GGA-PBEsol predicts that K3SeO4F (space group I4/mcm, no. 140) has a volume per atom of 17 Å3/atom.
HSEsol predicts that Ba2CdSeO6 (space group Fm-3m, no. 225) has a calculated energy gap of 1.9 eV.